Ag2NiAlF7 (Imma): calculated and measured properties

### Net moment
| source | value | notes |
|---|---|---|
| measured | 0.00755 μB | saturation moment per atom, spontaneous moment, extrapolated to 0 K, magnetisation |
| PBE+U | 0 μB/atom | calculated |
| r2SCAN+U | 0 μB/atom | calculated |
| r2SCAN | 0 μB/atom | calculated |